## Mo4S7Se in P3m1, N(S) (site 5 of 7), 14.3% N
PBE+D3(BJ) results
unit-cell parameter a: 3.135 Å
c lattice constant: 23.68 Å
average distance from the dopant site to its 3 nearest neighbors: 2.046 Å
ΔV/V (per-atom volumes): -4.403 %

## MoTaSe4 in P-6m2, P(Se) (next to 3 Mo), 1 in 16
rev-vdW-DF2 results
unit-cell parameter a: 3.381 Å
c lattice constant: 12.76 Å
average distance from the dopant site to its 3 nearest neighbors: 2.419 Å
ΔV/V (per-atom volumes): -1.121 %